Calculated properties

compound  case  functional  remark  result
OH-terminated amorphous SiO₂ (4.1 OH nm⁻²)  tetrakis(dimethylamido)zirconium adsorbed on a full inhibitor layer of (dimethylamino)trimethylsilane (bound by SiMe3(NMe2) + H* → SiC3H9* + C2H7N; 2.8 per nm²), less one molecule per cell,, 1.45 nm² supercell  transition-state theory on rev-vdW-DF2//r2SCAN+rVV10  not checked against measurements; one patch of a glass that a learned potential made; the slab has a lower form; with estimated vibrations  log10 of the rate constant of molecular desorption in s⁻¹ (150 °C) 12.1
amorphous TiO2 with 4.1 OH per nm², carrying the product of Mo(CO)6 → Mo(CO)5* + CO  H2 adsorbed, 1.46 nm² cell  transition-state theory on optB88-vdW//r2SCAN+rVV10  not checked against measurements; one patch of a glass that a learned potential made  log10 of the rate constant of molecular desorption in s⁻¹ (150 °C) 12.5; log10 of the rate constant of molecular desorption in s⁻¹ (250 °C) 12.5; log10 of the rate constant of molecular desorption in s⁻¹ (350 °C) 12.5; log10 of the rate constant of molecular desorption in s⁻¹ (450 °C) 12.4
Ru(0001) (clean surface)  HfCl4 adsorbed on a full inhibitor layer of (dimethylamino)trimethylsilane (bound by SiMe3(NMe2) → SiC5H14N* + ½ H2; 1.9 per nm²), 1.57 nm² supercell  transition-state theory on optB88-vdW//r2SCAN+rVV10  not checked against measurements; it binds more strongly between the inhibitors; rates may be too high at low temperature; with estimated vibrations  log10 of the rate constant of molecular desorption in s⁻¹ (150 °C) 11.7; log10 of the rate constant of molecular desorption in s⁻¹ (250 °C) 12.6
bare TiN(100) surface  bis(ethylbenzene)molybdenum adsorbed on a full inhibitor layer of ethanol (bound by EtOH → C2H5O* + ½ H2; 6.7 per nm²), 1.78 nm² supercell  transition-state theory on optB88-vdW//r2SCAN+rVV10  not checked against measurements; its electronic state is in doubt; with estimated vibrations  log10 of the rate constant of molecular desorption in s⁻¹ (150 °C) 9.2; log10 of the rate constant of molecular desorption in s⁻¹ (250 °C) 11.0; log10 of the rate constant of molecular desorption in s⁻¹ (350 °C) 12.1